PtCu<sub>2</sub>Al (I-4m2, no. 119) | DFT-PBEsol | DOS within ~0.4 eV of E<sub>F</sub> 0.342 states/eV per atom
TiCo2Al3 (P4/mmm) | PBEsol+SOC | DOS within ~0.2 eV of E<sub>F</sub> 0.528 states/eV per atom
ZrW<sub>4</sub>Mo<sub>5</sub> (P4/mmm, no. 123) | DFT (r2SCAN) | DOS within ~0.2 eV of E<sub>F</sub> 0.514 states/eV per atom
SnGeO<sub>3</sub> (P2<sub>1</sub>/c, no. 14), sheet, 1 ML | hybrid DFT (HSE06) | electron affinity χ 3.08 eV
CrPt<sub>4</sub>PdP (P4/mmm, no. 123), neutral interstitial P (P<sub>i</sub>), 28-atom simulation cell, with respect to the elemental phases | SevenNet-0 (machine-learned potential) | formation energy E<sub>f</sub> 0.19 eV
HgZn<sub>3</sub>Te<sub>4</sub> (Cm, no. 8) | DFT-PBEsol | enthalpy of formation -0.33 eV atom⁻¹
Mg<sub>3</sub>S<sub>2</sub>Se(100) surface (Immm, no. 71), film 3.7 angstroms in thickness | MS-PBEl | theoretical direct gap E<sub>g</sub>,dir 2.670 eV
Hf2Zr7 (P-62m), Ta substituting for Zr (11-fold site), 1 in 21 | DFT (r2SCAN) | unit-cell parameter a 8.719 Å | unit-cell parameter c 3.131 Å | average distance from the dopant site to its 11 nearest neighbors 3.110 Å | atomic volume change ΔΩ/Ω<sub>0</sub> -0.902 %